{"formula": "a-InGaZnO4 (cooling rate 270 K/ps)", "case": "Zn atom (bonded to 4 O; 3.81 Å from the defect) at an O vacancy (charge +2; the missing O was bonded to 2 In and 1 Zn; nearest metals Zn at 2.0 Å, In at 2.5 Å, In at 2.6 Å, Zn at 2.8 Å and Zn at 3.0 Å)", "xc": "DFT (r2SCAN)", "remark": "not checked against measurements; a learned potential made the glass; includes a lasting rearrangement of the glass; without the cell's charged background, about 0.2 eV higher per unit of positive charge; with the core hole its sign may differ", "initial-state Zn 1s core-level binding energy shift relative to the Zn average in the defect-free film [eV]": 0.01, "Zn 1s BE shift (initial state only, same atom, defective minus pristine) [eV]": -0.03}